Simulation summary

- YAg(SO₄)₂ (space group R3̄, No. 148): r2SCAN + spin-orbit coupling r2SCAN gap with the coupling 4.17 eV
- Na₃In₂RhO₆ (space group C2/m, No. 12): r2SCAN + spin-orbit coupling r2SCAN gap with the coupling 1.96 eV
- HfMo₂O₈ (space group P3̄m1, No. 164): r2SCAN + spin-orbit coupling r2SCAN gap with the coupling 3.70 eV
- K₄Mg₂SnGe (space group Amm2, No. 38): r2SCAN + spin-orbit coupling r2SCAN gap with the coupling 0.31 eV